Crystal	Space group	System	Method	Remark	Result
4H-SiC	P6₃mc	N-Mg pair (N_{C}–Mg_{Si}), 4H polytype, charge 0, spin 1/2, on the hexagonal site of C and the quasi-cubic site of Si, about C1 symmetry, nucleus: C with 4 Si at 1.88 to 1.90 Å, 2.88 Å from the atom with the most spin, the lower in isotropic coupling's size of 2 such	HSE06	-	isotropic ¹³C hyperfine coupling constant 12.7 MHz; anisotropic ¹³C HFC A_aniso (A∥ = A_iso + 2A_aniso) 6.59 MHz; N↑ − N↓ in the atom's Voronoi cell 0.059 electrons; atomic s spin population ρ_s (PAW sphere) 0.003 electrons; local p-channel spin population (PAW-sphere projection) 0.035 electrons
C	Fd-3m	Al on C's site next to N on C's site, charge +1, spin 1/2, about Cs symmetry, nucleus: C with 4 C at 1.49 to 1.56 Å, 1.49 Å from the atom with the most spin, mean of 2 alike	DD-PBE0 on HSE06 geometries	probably depends on the cell's size	isotropic ¹³C hyperfine coupling constant -5.57 MHz; anisotropic ¹³C HFC A_aniso (A∥ = A_iso + 2A_aniso) 1.98 MHz; N↑ − N↓ in the atom's Voronoi cell 0.008 electrons